* gaseous SiOCl, name: chlorooxosilicon: binary-encounter-Bethe (BEB) theory on G0W0 levels//ωB97X-D3(BJ) (remark: not checked against measurements) total electron-impact ionization cross section at 100 eV 7.59 Å², total electron-impact ionization cross section at 200 eV 6.01 Å², total electron-impact ionization cross section at 500 eV 3.52 Å², total electron-impact ionization cross section at 1000 eV 2.13 Å²
* gaseous NHEt, name: ethylaminyl radical: binary-encounter-Bethe (BEB) theory on G0W0 levels//ωB97X-D3(BJ) (remark: not checked against measurements) total electron-impact ionization cross section at 100 eV 8.04 Å², total electron-impact ionization cross section at 200 eV 6.42 Å², total electron-impact ionization cross section at 500 eV 3.78 Å², total electron-impact ionization cross section at 1000 eV 2.29 Å²
* gaseous SnCl3(O2CH), name: trichloro(formato)tin: binary-encounter-Bethe (BEB) theory on G0W0 levels//ωB97X-D3(BJ) (remark: not checked against measurements) total electron-impact ionization cross section at 100 eV 17.3 Å², total electron-impact ionization cross section at 200 eV 13.8 Å², total electron-impact ionization cross section at 500 eV 8.08 Å², total electron-impact ionization cross section at 1000 eV 4.89 Å²
* gaseous WOCl4(NCMe), name: (acetonitrile)tetrachlorooxotungsten: binary-encounter-Bethe (BEB) theory on G0W0 levels//ωB97X-D3(BJ) (remark: not checked against measurements) total electron-impact ionization cross section at 100 eV 25.8 Å², total electron-impact ionization cross section at 200 eV 20.4 Å², total electron-impact ionization cross section at 500 eV 11.9 Å², total electron-impact ionization cross section at 1000 eV 7.19 Å²
* gaseous Ge(CH2SiMe3)Cl3, name: trichloro(trimethylsilylmethyl)germane: binary-encounter-Bethe (BEB) theory on G0W0 levels//ωB97X-D3(BJ) (remark: not checked against measurements) total electron-impact ionization cross section at 100 eV 27.6 Å², total electron-impact ionization cross section at 200 eV 21.1 Å², total electron-impact ionization cross section at 500 eV 12.1 Å², total electron-impact ionization cross section at 1000 eV 7.21 Å²
* gaseous TeF3, name: tellurium trifluoride: binary-encounter-Bethe (BEB) theory on G0W0 levels//ωB97X-D3(BJ) (remark: not checked against measurements) total electron-impact ionization cross section at 100 eV 7.61 Å², total electron-impact ionization cross section at 200 eV 6.70 Å², total electron-impact ionization cross section at 500 eV 4.30 Å², total electron-impact ionization cross section at 1000 eV 2.70 Å²
* gaseous CF2Cl, name: chlorodifluoromethyl radical: binary-encounter-Bethe (BEB) theory on G0W0 levels//ωB97X-D3(BJ) (remark: not checked against measurements) total electron-impact ionization cross section at 100 eV 6.97 Å², total electron-impact ionization cross section at 200 eV 6.01 Å², total electron-impact ionization cross section at 500 eV 3.78 Å², total electron-impact ionization cross section at 1000 eV 2.36 Å²
* gaseous SnEt2Cl2, name: dichlorodiethyltin: binary-encounter-Bethe (BEB) theory on G0W0 levels//ωB97X-D3(BJ) (remark: not checked against measurements) total electron-impact ionization cross section at 100 eV 21.8 Å², total electron-impact ionization cross section at 200 eV 16.7 Å², total electron-impact ionization cross section at 500 eV 9.55 Å², total electron-impact ionization cross section at 1000 eV 5.72 Å²
* gaseous HfCl3(OAc), name: (acetato)trichlorohafnium: binary-encounter-Bethe (BEB) theory on G0W0 levels//ωB97X-D3(BJ) (remark: not checked against measurements) total electron-impact ionization cross section at 100 eV 20.7 Å², total electron-impact ionization cross section at 200 eV 16.6 Å², total electron-impact ionization cross section at 500 eV 9.82 Å², total electron-impact ionization cross section at 1000 eV 5.97 Å²
* gaseous ZnCl(NSi2H6), name: chloro(disilylamido)zinc: binary-encounter-Bethe (BEB) theory on G0W0 levels//ωB97X-D3(BJ) (remark: not checked against measurements) total electron-impact ionization cross section at 100 eV 15.5 Å², total electron-impact ionization cross section at 200 eV 12.5 Å², total electron-impact ionization cross section at 500 eV 7.58 Å², total electron-impact ionization cross section at 1000 eV 4.70 Å²
* gaseous LaCl3, name: lanthanum trichloride: binary-encounter-Bethe (BEB) theory on G0W0 levels//ωB97X-D3(BJ) (remark: not checked against measurements) total electron-impact ionization cross section at 100 eV 15.1 Å², total electron-impact ionization cross section at 200 eV 11.5 Å², total electron-impact ionization cross section at 500 eV 6.52 Å², total electron-impact ionization cross section at 1000 eV 3.89 Å²
* gaseous ICN, name: cyanogen iodide: binary-encounter-Bethe (BEB) theory on G0W0 levels//ωB97X-D3(BJ) (remark: not checked against measurements) total electron-impact ionization cross section at 100 eV 7.55 Å², total electron-impact ionization cross section at 200 eV 5.86 Å², total electron-impact ionization cross section at 500 eV 3.38 Å², total electron-impact ionization cross section at 1000 eV 2.03 Å²
* gaseous TaCl3(OiPr)2, name: trichlorodiisopropoxotantalum: binary-encounter-Bethe (BEB) theory on G0W0 levels//ωB97X-D3(BJ) (remark: not checked against measurements) total electron-impact ionization cross section at 100 eV 34.3 Å², total electron-impact ionization cross section at 200 eV 27.2 Å², total electron-impact ionization cross section at 500 eV 15.9 Å², total electron-impact ionization cross section at 1000 eV 9.65 Å²
* gaseous CF3NO, name: trifluoronitrosomethane: binary-encounter-Bethe (BEB) theory on G0W0 levels//ωB97X-D3(BJ) (remark: not checked against measurements) total electron-impact ionization cross section at 100 eV 7.71 Å², total electron-impact ionization cross section at 200 eV 7.12 Å², total electron-impact ionization cross section at 500 eV 4.72 Å², total electron-impact ionization cross section at 1000 eV 3.01 Å²
* gaseous RuO2F, name: fluorodioxoruthenium: binary-encounter-Bethe (BEB) theory on G0W0 levels//ωB97X-D3(BJ) (remark: not checked against measurements) total electron-impact ionization cross section at 100 eV 8.71 Å², total electron-impact ionization cross section at 200 eV 7.70 Å², total electron-impact ionization cross section at 500 eV 4.95 Å², total electron-impact ionization cross section at 1000 eV 3.12 Å²
* gaseous TaF5(AsH3), name: (arsine)pentafluorotantalum: binary-encounter-Bethe (BEB) theory on G0W0 levels//ωB97X-D3(BJ) (remark: not checked against measurements) total electron-impact ionization cross section at 100 eV 14.0 Å², total electron-impact ionization cross section at 200 eV 12.4 Å², total electron-impact ionization cross section at 500 eV 7.94 Å², total electron-impact ionization cross section at 1000 eV 4.99 Å²